Calculated properties

Within GGA-PBE, W3CrN4 [P3m1] is found to have a cell volume per atom of 11.6 A^3/atom.

ordered K1.5Li0.5MnF4 [P-3m1] was studied in PBE+U, where its cell volume per atom equals 16.7 A^3/atom.

Within r2SCAN+rVV10+SOC, GeIn2Sb2Te7 [P3m1] is found to have a cell volume per atom of 31.0 A^3/atom.

Within GGA-PBE, RhAl3 [Pm-3m] (-1% uniaxial strain along [111]) is found to have a cell volume per atom of 14.5 A^3/atom.